Calculated properties

[PBEsol] Hf4Zr4CN in C2/m: density of states within about 0.4 eV of the Fermi level = 0.841 states/eV per atom, shear modulus (Hill average) = 46.97 GPa, Young's modulus (Hill average) = 125.6 GPa, highest zone-centre vibration of the computed cell = 611.1 cm⁻¹, energy of mixing from Hf2Zr2N and Hf2Zr2C in the P-3m1 structure = -10.88 meV/atom, Poisson's ratio (Hill average) = 0.338
[PBEsol] Y4Al2O(100) surface in I4/mmm, thickness t = 9.1 Å: surface energy = 1.2 J/m²
[r2SCAN+rVV10] FeAl6Ge2(10-10) surface in P-62m, thickness t = 17.5 Å: density of states within about 0.2 eV of the Fermi level = 0.241 states/eV per atom
[r2SCAN] In8N3As5 in Pmm2, P on the As site (P_As) (site 1 of 3), 1/10 substitution: lattice constant a = 3.999 Å, lattice constant b = 16.16 Å, lattice constant c = 5.634 Å, mean distance from the doped site to its 4 nearest neighbours = 2.589 Å, change in volume per atom = -0.593 %
[HISS] ordered Ta0.5Nb2.5W(100) surface in I4/mmm, thickness t = 9.1 Å: density of states within about 0.2 eV of the Fermi level = 0.688 states/eV per atom
[rVV10] GdSI in Pmmn (remark: doubtful): hole mass (harmonic mean over directions) = 0.884 m_e
[PBEsol] Ge in P-3m1, Cr substituting for Ge, 1 in 36 (remark: doubtful: the moment doesn't fit the electron count, so bands are partly filled on this k-mesh): computed gap between filled and empty levels = 0.000 eV
[LDA] InGa7P2As6 in Cmm2, neutral As vacancy (site 2 of 3), 32-atom cell (remark: doubtful): net spin moment of the cell = 0.266 μB, largest spin moment on one atom = 0.028 μB
[OFR2] V5Sn in Cmmm (remark: doubtful: it includes the strain energy of another functional's geometry): energy of formation = 0.0 eV per atom
[PBEsol] TiTaGe in I4/mmm: density of states within about 0.2 eV of the Fermi level = 0.578 states/eV per atom
[HSE06] TaCuZn2(110) surface in P4/mmm, thickness t = 3.9 Å: density of states within about 0.2 eV of the Fermi level = 0.293 states/eV per atom
[r2SCAN] cubic WO3, Pt on the W site (Pt_W), doped with 25% platinum: lattice constant a = 3.791 Å, mean distance from the doped site to its 6 nearest neighbours = 1.911 Å, change in volume per atom = -0.426 %
[r2SCAN] RbMoTeO6(11-20) surface in P312, thickness t = 10.7 Å: electron affinity = 4.6 eV
[r2SCAN+D3(BJ)] BaCdOS(11-20) surface in P63mc, thickness t = 6.3 Å: computed smallest direct gap = 2.476 eV
[r2SCAN] NaCuZrTe3(001) surface in Pnma, thickness t = 16.3 Å: surface energy = 0.3 J/m²
[HSE06] Ba2LaTaO6 in C2/m: bulk modulus = 133 GPa
[r2SCAN] K2HgSnSe4 in I-42m: computed widest gap near the Fermi level = 1.964 eV, computed gap between filled and empty levels = 1.964 eV [expt.: K2HgSnSe4 (tetragonal): band gap = 2.01 eV]
[GAM] Pd2Au3AgIn3 in P-62m, neutral Au-site vacancy (V_Au), 27 atoms per supercell: density of states within about 0.4 eV of the Fermi level = 0.358 states/eV per atom
[PBEsol] HfPdSi in P21/m, neutral Pd-site vacancy (V_Pd) (next to 5 Hf, 3 Pd and 4 Si), supercell size: 36 atoms, reference: pure elements: defect formation energy = 2.7 eV
[r2SCAN] Ba4Zn2N2AsP in Pm: computed band gap = 0.9 eV
[PBEsol] Ni3GeSe4 in I-42m: density of states within about 0.2 eV of the Fermi level = 0.701 states/eV per atom, shear modulus (Hill average) = 18.67 GPa, Young's modulus (Hill average) = 52.23 GPa, elastic constant C11 = 100.3 GPa, elastic constant C12 = 79.54 GPa, elastic constant C13 = 76.70 GPa
[mBEEF] ScNiSn(110) surface in F-43m, thickness t = 4.3 Å: work function = 3.9 eV
[r2SCAN] YAu2Al4Si in P4/nmm, neutral Si-on-Au antisite (Si_Au) (5-fold site), supercell size: 32 atoms, reference: pure elements: defect formation energy = 2.5 eV
[PBEsol] Sr2P in R-3m, (11-20) surface, 8.9 Å film: work function = 2.5 eV